Calculations on Ag4SiGeSe6 (Cm) with DFT (r2SCAN) yield an E_f of -0.25 eV/atom.

With DFT (r2SCAN), we obtain for Ti3Pt2PdIn2Al (Amm2) an E_f of -0.73 eV/atom.

Calculations on Hg2MgSeTe2 (Cm) with DFT (r2SCAN) yield an E_f of -0.52 eV/atom.

With PET-OMAD-S (machine-learned potential), we obtain for Ba2CuZnSn2 (P-6m2) an E_f of -0.44 eV/atom.

Calculations on CsNaZnO2 (C2/c) with MACE-MPA-0 (machine-learned potential) yield an E_f of -1.43 eV/atom.

Calculations on NaBaAgSnTe3S (P1) with DFT (PBEsol) yield an E_f of -0.75 eV/atom.

Calculations on Sn2Si7C (R3m) with hybrid DFT (HSE06) yield an E_f of 0.25 eV/atom.

Calculations on ZrMoSi4C6 (Pmm2) with SCAN (remark: doubtful: it includes the strain energy of another functional's geometry) yield an E_f of -0.07 eV/atom.

Calculations on Tl2CdGeS4 (I-42m) with DFT (r2SCAN) yield an E_f of -0.59 eV/atom.

With hybrid DFT (HSE06), we obtain for In3GaSe6 (R3) an E_f of -0.55 eV/atom.

Calculations on BaSrGe4As4 (P2/m) with DFT (r2SCAN) (remark: doubtful: it includes the strain energy of another functional's geometry) yield an E_f of -0.45 eV/atom.

With SG4, we obtain for In2Ga2P3Bi (R3m) an E_f of -0.08 eV/atom.

Calculations on Zn4Cd2Te5Se (Cm) with DFT (PBEsol) yield an E_f of -0.41 eV/atom.

With r²SCAN+rVV10, we obtain for PdNiIn3 (P3m1) an E_f of -0.38 eV/atom.

With DFT-LDA, we obtain for AgAuCaGeTe4 (I-4) an E_f of -0.30 eV/atom.

Calculations on MgCd7C4 (P-43m) with DFT (PBEsol) yield an E_f of 0.99 eV/atom.

With DFT (r2SCAN), we obtain for ZnAu2Al (P63/mmc) an E_f of -0.24 eV/atom.

With PET-MAD-S 1.6 (machine-learned potential), we obtain for InZnF3 (Pm-3m) an E_f of -2.26 eV/atom.

With DFT-LDA, we obtain for GeSSe (P3m1) (remark: doubtful: it includes the strain energy of another functional's geometry) an E_f of -0.23 eV/atom.

Calculations on Mn2InSn (P4/mmm) with DFT (PBEsol) (remark: not the ground state) yield an E_f of 0.27 eV/atom.

With r²SCAN+D3(BJ), we obtain for Ca2Ta2O7 (C2/m) (remark: doubtful: it includes the strain energy of another functional's geometry) an E_f of -3.28 eV/atom.

With DFT (r2SCAN), we obtain for MnPtO3 (R-3) an E_f of -1.17 eV/atom.

Calculations on Zn2Sn2AsBi2Sb (P1) with DFT (r2SCAN) yield an E_f of -0.06 eV/atom.

With hybrid DFT (HSE06), we obtain for Ti2TaW2N5 (P3m1) (remark: doubtful: it includes the strain energy of another functional's geometry) an E_f of -0.94 eV/atom.

With DFT (r2SCAN), we obtain for GaBiTeSe (Cm) an E_f of -0.26 eV/atom.

With vdW-DF2, we obtain for SnWS2Te2 (P3m1) an E_f of -0.18 eV/atom.

Calculations on KPSSe2 (Immm) with DFT (PBEsol) yield an E_f of -0.55 eV/atom.

Calculations on Sc3Cu2Zn (P4/mmm) with DFT-LDA yield an E_f of -0.29 eV/atom.

With SevenNet-0 (machine-learned potential), we obtain for TaNb3Co4Si4 (P-43m) an E_f of -0.50 eV/atom.

With optB88-vdW, we obtain for IrRhZnAl (F-43m) an E_f of -0.69 eV/atom.

Calculations on CaRhGeSi2 (I4mm) with DFT (PBEsol) yield an E_f of -0.66 eV/atom.

With HSE06+D3(BJ), we obtain for HgTlF6 (P-1) an E_f of -1.37 eV/atom.